Calculated properties

r2SCAN on HSE06 geometries predicts that Be_Ga-Fe_Ga in monoclinic Ga2O3 (charge -1, spin 5/2, on the Ga site with 4 O at a mean 1.84 Å and the Ga site with 6 O at a mean 2.00 Å, about C1 symmetry, nucleus: O with 3 Ga at 1.87 to 2.08 Å and 1 Fe at 2.13 Å, 2.13 Å from the atom with the most spin) has an oxygen-17 quadrupole coupling constant (QCC) of -2.91 MHz and a spin-up minus spin-down electron count in the atom's Voronoi cell of 0.075 electrons.
PBEsol gives antipolar orthorhombic Pbca ZrO2 (coherent with the (011) plane of the polar phase at +2% biaxial strain, in its own most stable orientation) (remark: not checked against measurements) an energy above the polar Pca2_1 film of -0.6 meV per formula unit.
ωB97M-V/C-PCM//B3LYP-D4 gives the aqueous cleavage of the Si-O bond of Si(OH)3-OB(OH)2 (a cluster model of borosilicate glass) by F⁻ with NH4⁺ (associative route in 1 M pre-associated etchant with 3 extra explicit solvent waters) (remark: this method missed its lab check; the change with temperature is unreliable) a log10 of the pseudo-first-order Eyring rate constant per bond in s⁻¹ at 80 °C and 1 mol/L preassociated etchant of 4.0.
PBEsol ΔSCF on r2SCAN+rVV10 geometries gives a C atom (in C10H14IrO4; bonded to H and 2 C; C-C 1.40 to 1.42 Å) of the adsorbed product of the step O-H* + Ir(acac)3 → O-Ir(acac)2* + Hacac on hydroxylated α-Al2O3(0001), with 15.3 bridging OH per nm² (coverage 0.73 per nm²) (remark: its lab check passed, but had no case like this; the product may have lower forms) a C 1s core ionization energy (relative to the vacuum level of the surface with no adsorbate, calibrated using one experimental peak) of 287.66 eV.
r²SCAN gives (100) cleavage of IrSi (Pnma) (structure type: MnP, cell edges: b < a < c, plane spacing at cut: 0.76 Å, termination: Si (both sides)) a number of broken bonds per unit area of 39.3 per nm² and a longitudinal stiffness coefficient C_nnnn along the plane normal n of 501 GPa.
rev-vdW-DF2 predicts that the band of the rock of GeH2 bonded to Ge (mixed with the wag of H bonded to Ge and Si; rock of GeH2 bonded to two Ge; one mode per cell) at the reacting site after the step Ge2H6(g) → Ge2H5* + H* (at the two atoms of one dimer (bare Ge and bare Ge)) on clean Si(001)-2×1 (2.4 nm² cell) (remark: not checked against measurements; the product may have lower forms) has an out-of-plane IR intensity per cell of 0.2 km/mol.
r2SCAN+rVV10 predicts that one He atom in vitreous CaMgSi2O6 (at one cell's bottleneck, in a ring of 2 Ca, 1 Mg, 1 Si and 4 O atoms, centred 1.98 Å from the nearest atom of the undisturbed glass, closest contact He to Ca 2.15 Å, at the transition state) (remark: a learned potential made the glass) has a helium partial charge from Bader analysis of -0.03 e, a largest atomic displacement u_max (glass atoms only) of 0.20 angstrom and a deformation energy of the glass of 0.12 eV.
LAK on r2SCAN geometries predicts that an O atom (bonded to 1 In and 2 Ga; to 1 In and 3 Ga without the defect; 3.96 Å from the defect) at interstitial H (charge +1; as a hydroxyl; nearest metals Ga at 2.4 Å, Ga at 2.6 Å, In at 2.7 Å, Ga at 2.8 Å and Ga at 3.0 Å) in amorphous InGaZnO_x (In/Ga/Zn molar ratio 2/3/1) (remark: such values missed their lab check; a learned potential made the glass) has an oxygen-17 quadrupolar coupling C_Q of 3.14 MHz.
RPBE predicts that N grain-boundary diffusion in the Σ = 11 (113)[1-10] symmetric tilt GB of FCC Ag (remark: the same calculation in r2SCAN missed its lab check) has an energy penalty for substitutional occupancy by N relative to its most stable state there of 0.49 eV and an interstitial N energy relative to the most stable N site there of 0.00 eV.
PBEsol ΔSCF on r2SCAN+rVV10 geometries predicts that a B atom (in B2H6; bonded to 4 H) of reacted B2H6 (rearranged) on hydroxylated h-La2O3(0001) with 10.0 OH nm⁻² (adsorbate coverage of 0.83 per nm²) (remark: its lab check passed, but had no case like this; one of several forms of this termination; the surface is metastable, as it has a lower form; other products may be lower; a little less sure, as it converged slowly) has a B 1s core ionization energy (relative to the vacuum level of the surface with no adsorbate, calibrated using one experimental peak) of 192.26 eV.
r2SCAN ΔSCF on r2SCAN+rVV10 geometries gives a C atom (in C4H10AlO3; bonded to 3 H and C) of the adsorbed product of the step O-AlEt2* + O3 → O-AlEt(CH2CH2-OOOH)* (earlier: AlEt3 monomer binds at O-H and loses Et as C2H6) on α-cristobalite SiO2(101) with 4.9 single silanols per nm² (coverage 0.61 per nm²) (remark: not checked against measurements; the product may have lower forms) a C 1s XPS chemical shift vs. C bonded to 3 H and one C in gaseous triethylaluminium of -0.31 eV, an initial-state part of the C 1s binding-energy shift relative to C bonded to 3 H and C in gas-phase AlEt3 of 0.25 eV and a final-state (screening) contribution to the C 1s binding-energy shift relative to C bonded to 3 H and C in gaseous AlEt3 of -0.56 eV.
r2SCAN with semicore states gives an O atom (bonded to 2 In and 2 Ga at 1.87 to 2.38 Å) in amorphous InGaZnO_x (In/Ga/Zn molar ratio 1/2/1) (sample 5, generated by quenching, no defect introduced) (remark: such values missed their lab check; a learned potential made the glass) an oxygen-17 quadrupolar coupling C_Q of 2.47 MHz.
HSE06 gives interstitial O near the interface of SiO2 on GaN(1-100) (0.7 Å into the amorphous SiO2 from interface 1, bonded to 2 Ga + 1 Si at charge +2, bonded to 1 Ga + 1 Si at charge -2) (remark: one site in one model; a metastable level; this method missed its lab check; includes rebonding) an ε_vert(-1→0) − E_VBM(GaN) of 0.38 eV, an E_relax after vertical transition (-1 → 0) of 2.73 eV and a ΔQ (0/-1) of 7.0 amu^½ Å.
HISS predicts that an O vacancy near the interface of SiO2 on Si(001) (model 2) (1.4 Å into the Si from interface 1, total charge 0, reaction: Si-Si + H2S → Si-SH + H-Si) (remark: one path at one site in one model; may include a change elsewhere in the stack; not checked against measurements) has a formation energy of the initial state from the neutral site and gas-phase H2S of 1.11 eV, a TS energy referenced to the separated reactants, neutral site and gas-phase H2S of 2.46 eV and an energy change from the isolated neutral site and gaseous H2S to the final state of 0.5 eV.
rev-vdW-DF2 predicts that the B penetration TS at ZrSi2(021) (Si-terminated) (axes c < a < b, 1.6 B atoms/nm², between its most stable site on the surface and that up to 2.58 Å deep) (remark: the saddle leads to a state with a displaced host atom) has a vertical position of B above the clean surface's outermost atoms of -1.89 angstrom, a shortest B–Si distance of 2.07 angstrom, a shortest B–Zr distance of 2.55 angstrom and a Bader charge of the boron atom of -1.27 e.
TASK on r2SCAN+rVV10 geometries predicts that a shorted capacitor of polar (Pca21) Hf0.5Zr0.5O2 (001) on Ti-ended TiN(111) and under RuAl(110) (8 cation planes thick, ordered alloy, rock-salt TiN and CsCl-type RuAl strained to fit the film, abrupt single-domain model, polarization counted from cubic fluorite, polarized toward the top interface) (remark: not checked against measurements) has an internal electric field along the film normal (positive along the polarization) of 5.2 MV/cm.
HSE06 on r2SCAN geometries predicts that an O atom (bonded to 2 Ga and 2 Zn; to 1 Ga and 2 Zn without the defect; 3.99 Å from the defect) at interstitial H (charge +1; as a hydroxyl; nearest metals Ga at 2.5 Å, Zn at 2.6 Å, Ga at 3.2 Å, Zn at 3.3 Å and Ga at 3.3 Å) in amorphous gallium zinc oxide with an atomic Ga:Zn ratio of 2:1 (remark: such values missed their lab check; a learned potential made the glass; includes a lasting rearrangement of the glass) has an oxygen-17 quadrupolar coupling C_Q of 3.20 MHz.
r²SCAN gives an O atom (bonded to 2 In and 2 Zn; 3.90 Å from the defect) at interstitial H (charge +1; as a hydroxyl; nearest metals Zn at 2.4 Å, Zn at 2.4 Å, Zn at 2.6 Å, Zn at 2.6 Å and In at 2.6 Å) in amorphous indium zinc oxide with an atomic In:Zn ratio of 1:3 (remark: not checked against measurements; a learned potential made the glass; without the cell's charged background, about 0.2 eV higher per unit of positive charge; with the core hole its sign may differ) an initial-state chemical shift of the O 1s binding energy from its mean in the defect-free film of 0.12 eV and an initial-state contribution to the O 1s binding energy shift, referenced to the same atom with no defect present of 0.02 eV.
r2SCAN on r2SCAN+rVV10 geometries predicts that the reaction Si-O + HBr → Si-Br + H-O of one molecule with one Si-O bond in amorphous Hf2Si2O5N2 (at one 1.61 Å bond picked for a low transition state, with the attacked Si bonded to 3 O and 1 N, and the leaving O to 2 Si at an angle of 176° to the bond) (remark: not checked against measurements; a learned potential made the glass; other bonds change too; the search is unsure in glasses with a metal) has a pre-reactive complex energy relative to the separated reactants (free molecule and empty glass) of 0.95 eV.
HSE06-D3(BJ) on r2SCAN+rVV10 geometries predicts that WS2 (6 layers, AbA CaC AbA CaC AbA BcB) (sites labeled bottom to top, uppercase for anions and lowercase for cations) (remark: not checked against measurements) has a Δφ (electrostatic potential in vacuum, above minus below) of -49.3 mV and a vertical 2D polarization (up is positive) of -0.437 pC/m.
HSE06 predicts that F_N-Ge_Ga in wurtzite GaN (P63mc) (net spin moment: 0 μB for charge +3, 1 μB for charge +2) (remark: one charge is never the lowest (negative U); the pair isn't bound at some charges; such energies were too low in their lab check) has a vertical excitation energy from the defect level to the CBM, initial charge state +2 of 3.12 eV and a vertical emission energy for radiative hole capture at charge state +2 of 0.10 eV.
rev-vdW-DF2 gives the elementary step Mo(N(CH3)2)4* → Mo(CH3NCH2)(N(CH3)2)3* + H* on the Al-covered Mo(110) surface (14.3 Al atoms nm⁻²) (periodic surface cell of 1.75 square nanometres) (remark: this method missed its lab check on clean surfaces' barriers; the barrier may be too high, as the path starts above the reactants' lowest state) an activation energy from the adsorbed reactant of 0.89 eV and a TS energy vs. gas-phase reactant of -0.13 eV.
PBEsol on r2SCAN geometries gives an extra Co atom in amorphous MgSiO3 (charge -1, Fermi level at mid-gap, mean over cells' lowest sites) (remark: not checked against measurements; a learned potential made the glass; the glass settled further in some cells) an E_sol vs. bulk Co of 4.42 eV and a solution energy with a gas-phase Co atom as reference of -1.40 eV.
r2SCAN ΔSCF on r2SCAN+rVV10 geometries predicts that a C atom (in C7H9; bonded to 2 H and 2 C) of the adsorbed product of the step Ru(EtCp)2 → Ru(EtCp)* + EtCp* on Ir(111)-(2×2) with 0.25 ML of O in fcc sites (adsorbate coverage of 0.98 per nm²) (remark: not checked against measurements; the product may have lower forms) has a core-level C 1s binding-energy shift (relative to C bonded to 2 H and 2 C in gaseous Ru(EtCp)2, after adding the adsorbate-free surface's work function) of -0.09 eV, an initial-state part of the C 1s shift (relative to C bonded to 2 H and 2 C in gaseous Ru(EtCp)2, after adding the adsorbate-free surface's work function) of 1.76 eV and a final-state (screening) part of the C 1s shift (relative to C bonded to 2 H and 2 C in gaseous Ru(EtCp)2, after adding the adsorbate-free surface's work function) of -1.85 eV.
transition-state theory on r2SCAN+rVV10 with PBEsol's prefactor gives one Pt adatom at the A step of Zr(0001), the step with a square microfacet (remark: this method missed its lab check on barriers; the slab's magnetism may be an artefact) a per-path rate constant for interlayer hopping down the step at 25 °C of 1e-10 s⁻¹, a per-path rate constant for interlayer hopping down the step at 100 °C of 3e-06 s⁻¹, a per-path rate constant for interlayer hopping down the step at 250 °C of 0.39 s⁻¹ and a per-path rate constant for interlayer hopping down the step at 400 °C of 270 s⁻¹.
HSE06 gives N on O's site near the interface of amorphous HfO2 on amorphous InGaZn4O7 (1.9 Å into the amorphous InGaZn4O7 from interface 2, at a site bonded to 1 Ga + 1 In + 2 Zn) (remark: one site in one model; a nearby site is lower; a lower state of another sort isn't counted; includes a wider rearrangement of the stack; not converged with the cell's size; this method missed its lab check) an effective correlation energy U_eff at charge state +4 of -0.31 eV and an effective correlation energy U_eff at charge state +3 of 1.32 eV.
HSE06 predicts that the N_O defect in hafnon (HfSiO4) (net spin moment: 1 μB for charge +4, 2 μB for charge +3) (remark: it has rearranged away from the named sites; the same atoms are lower as another defect; one charge is never the lowest (negative U); the spin is unsure; from an extrapolated curve; such values missed their lab check) has a Franck–Condon shift d_FC in charge state +4, from the geometry of charge state +3 of 4.09 eV.
DD-PBE0 on HSE06 geometries predicts that the Ni_Ti defect in rutile (TiO2) (charge +1, spin 1/2, about C1 symmetry, nucleus: O with 1 Ni at 1.85 Å and 2 Ti at 1.93 to 2.00 Å, 3.71 Å from the atom with the most spin) (remark: this charge is never the stable one; the ground state is unsure) has an isotropic hyperfine interaction with the oxygen-17 nucleus of 3.78 MHz, a ¹⁷O dipolar hyperfine coupling T (A∥ = a_iso + 2T) of 3.80 MHz, an oxygen-17 quadrupole coupling constant (QCC) of -6.96 MHz and a spin-up minus spin-down electron count in the atom's Voronoi cell of -0.005 electrons.
rev-vdW-DF2 gives SiH3CH3* on Si-terminated tetragonal MoSi2(112) precovered with 16.9 Si*/nm² (periodic surface cell of 1.24 square nanometres) (remark: this method missed its lab check on clean surfaces; the surface itself rearranges; the layer rearranges into a lower form than its reference; the layer has a lower arrangement that the search missed) a chemisorption or physisorption energy (negative if bound) of -0.37 eV and a change in adsorption energy relative to the clean surface (positive = weaker binding) of -0.06 eV.
HSE06 ΔSCF on r2SCAN geometries predicts that a Zn atom (neighbours O at 1.96, 1.98, 2.12 and 2.23 Å; H at 1.81 Å; nearest metal Zn at 2.68 Å; 1.81 Å from the defect) at an O vacancy with one H 4.2 Å away (charge -1; as H on metal; the missing O was bonded to 2 In and 2 Zn; the metals nearest to the vacant site are In at 1.6 Å, Zn at 2.0 Å, Zn at 2.5 Å, In at 3.1 Å and Zn at 3.3 Å) in amorphous indium zinc oxide with an atomic In:Zn ratio of 1:2 (remark: not checked against measurements; a learned potential made the glass; it may ionize in a larger cell; metals trap two of the electrons, and in HSE06 such forms are almost never as stable as charge +1; without the cell's charged background, about 0.2 eV higher per unit of positive charge) has a Zn 2p BE shift vs. mean Zn BE of the defect-free film of -0.11 eV.
PBEsol on rescaled r2SCAN geometries predicts that sulfur trapped by the rhodium vacancy in RhSi (Pnma) (remark: not checked against measurements) has a base-10 logarithm of the number of vacancies per host atom needed to bind half of the sulfur atoms at 100 °C of -49.1, a base-10 logarithm of the number of vacancies per host atom needed to bind half of the sulfur atoms at 400 °C of -27.5 and a base-10 logarithm of the number of vacancies per host atom needed to bind half of the sulfur atoms at 800 °C of -17.6.
r2SCAN on HSE06 geometries gives C_O-Y_Hf in HfO2 (Pca21) (charge 0, spin 1/2, on the O site with 4 Hf at a mean 2.18 Å, about C1 symmetry, nucleus: Y with 7 O at 2.16 to 3.00 Å and 1 C at 2.59 Å, part of the defect, 2.59 Å from the atom with the most spin) (remark: the electron may be partly the host's own) a spin-up minus spin-down electron count in the atom's Voronoi cell of 0.025 electrons.